DFT results

compound & space group & case & theory & remark & result \\
\hline
CdGaSbS & Pmn2₁ & temperature: 300 & Boltzmann equation in r²SCAN & - & direction-averaged lattice contribution to the thermal conductivity at room temperature from Boltzmann transport theory at the r2SCAN level 8.59 W/mK; lattice thermal conductivity along the least conductive direction at room temperature (BTE, r2SCAN) 7.08 W/mK; ratio of κL in the most conductive direction to that in the least conductive at room temperature (Boltzmann transport, r²SCAN) 1.40; r2SCAN BTE mode-averaged phonon linewidth normalized by frequency at room temperature 1.18 %; off-diagonal fraction κOD/κL at room temperature (BTE, r2SCAN) 0.53 % \\
LaPdBi & F-43m & temperature: 300, bands: hse06, carriers: holes, doping: 19 & r²SCAN's bands fitted to HSE06's (with spin-orbit coupling) & - & Eg used (HSE06+SOC) 0.23 eV \\
PbSnS₂ & P2₁/m & temperature: 600, bands: hse06, carriers: electrons, doping: 19 & r²SCAN's bands fitted to HSE06's (with spin-orbit coupling) & - & Eg used (HSE06+SOC) 1.08 eV \\
CaGdTiTaO₇(100) & Imma & - & r²SCAN & - & surface energy γ 1.23 J m-2 \\
CuAu₃Ga₃AlTe₈ & P-4 & temperature: 600, bands: hse06, carriers: holes, doping: 19 & phonons at Γ and the response to a field (r²SCAN+rVV10) & - & static permittivity entered in the AMSET transport calculation 16.2; effective polar optical phonon energy 14 meV \\
NiPd₃O₈(01-18) & R-3m & NM calculation & r²SCAN & may be polar & surface energy γ 1.66 J m-2 \\
Sr₂Nd₄Y₂Bi₄O₆Te & I4/mmm & - & r²SCAN & 4f moments left out & total magnetic moment per atom 0.00 μB/atom \\
Cu₃Se₄ & Amm2 & - & r²SCAN+rVV10 & - & formation energy -0.09 eV/atom \\